With LDA, we obtain for Sr-doped monoclinic HfO2 (P21/c) with Sr on 3.12% of cation sites and charge-compensating vacancies on 1.56% of O sites (Hf31SrO63 SQS supercell, one configuration, matched to the polar phase's (001) plane at +3% biaxial strain, own lowest-energy orientation) (remark: not checked against measurements) a shortest edge of the pseudocubic cell of 5.047 Å, a middle edge of the pseudocubic cell of 5.132 Å and a longest edge of the pseudocubic cell of 5.349 Å. Calculations on C on the O site (C_O) in rocksalt MgO (charge state +4, C relaxed off-center, resembling an interstitial–vacancy pair, free-carrier scattering neglected) with r2SCAN + T-matrix and Boltzmann transport (remark: this method missed its lab check on dopants that give free carriers; the defect's scattering is probably a little low) yield a threshold defect concentration (lowering the lattice thermal conductivity at 300 K by 10%) of 1.3e+19 cm⁻³ and a threshold defect concentration (lowering the lattice thermal conductivity at 300 K by 50%) of 1.8e+20 cm⁻³. With HSE, we obtain for Ge on N's site in wurtzite AlN (space group P63mc) (net spin 1 μB at charge 0 and 0 μB at charge -1) (remark: from an extrapolated curve; such barriers missed their lab check, and real ones can be far lower) a classical capture barrier from the configuration-coordinate curves (hole capture at charge -1) of 1.94 eV. Calculations on the surface reaction SiCl(ads) → Cl(ads) + Si(ads) on W(110) with rev-vdW-DF2 (remark: not checked against measurements) yield a reaction energy (each species adsorbed separately) of -0.70 eV. Calculations on H in an interstitial position (H_i) in trigonal V2N (space group P-31m, #162) (in equilibrium with H2 at 1 bar, compound phases excluded) with PBEsol on rescaled r2SCAN geometries (remark: not checked against measurements; beyond the dilute limit, so only a formal value) yield a log10 of the solubility in H atoms per host atom (100 °C) of -0.4. Calculations on dissociative electron attachment to gas-phase BCl(NH2) yielding Cl⁻ and B(NH2) with B2GP-PLYP-D3(BJ)//ωB97X-D3(BJ) (remark: not checked against measurements) yield a thermochemical threshold energy at 0 K of 0.26 eV. Calculations on a C atom (bonded to 3 H and Si; one of 3 alike) of gaseous chlorotrimethylsilane (SiMe3Cl) (isolated molecule) with HSE06 ΔSCF on r2SCAN+rVV10 geometries yield a core-level C 1s binding energy (from the vacuum level, calibrated to one measured line) of 290.17 eV and a core-level C 1s binding-energy shift (relative to C bonded to 4 H in gaseous CH4) of -0.67 eV. Calculations on an O atom (bonded to C, and to Ga of the surface) of intact adsorbed CO2 on amorphous InGaZnO4 with a surface OH density of 6.9 nm⁻² (θ = 0.86 nm⁻²) with r2SCAN+rVV10 (remark: one small patch, and a learned potential made the glass; the surface is metastable, as it has a lower form; at best metastable, as a reacted form is lower; a bond of the surface opens) yield a bond length O-C of 1.30 Å, a bond length O-Ga (to the surface) of 1.88 Å and a height above the adsorbate-free surface's top heavy atom of 0.5 Å. Calculations on the vacancy-H pair (V_O–H_i) in zircon-type ZrSiO4 (lowest-energy configuration for each charge state) with DD-r2SCAN (remark: not checked against measurements) yield a transition level above valence band (-1/-2) of 6.35 eV, a pressure coefficient of the transition level's height above the valence band (-1/-2) of 23 meV/GPa and a pressure coefficient of the transition level's depth below the conduction band (-1/-2) of 4 meV/GPa. Calculations on an extra Bi atom in hydrogenated amorphous silicon carbonitride (SiCN:H) with 39% H (charge +3, Fermi level at mid-gap, mean over cells' lowest sites) with r²SCAN (remark: not checked against measurements; the glass is a bond-switching model; the glass settled further in some cells) yield a solution energy (against bulk Bi) of 7.00 eV and a solution energy (against a free Bi atom) of 4.72 eV. With HSE06 on r2SCAN geometries, we obtain for an O atom (bonded to 3 In and 1 Zn at 2.01 to 2.27 Å) in amorphous In-Ga-Zn-O (In:Ga:Zn = 3:1:1) (defect-free quenched configuration #2) (remark: such values missed their lab check; a learned potential made the glass) a quadrupole coupling C_Q of ¹⁷O of -1.61 MHz. With r2SCAN+rVV10, we obtain for the band of the bend of CH bonded to two C (mixed with the C-C stretch of CH bonded to two C; the highest in wavenumber of 9 such; one mode per cell) at the reacting site after the step OH* + aniline → NHPh* + H2O on hydroxylated monoclinic HfO2(-111), with 2.3 terminal OH and 2.3 bridging OH per nm² (1.3 nm² cell) (remark: the product may have lower forms) a share of the named motion in the band of 65 %.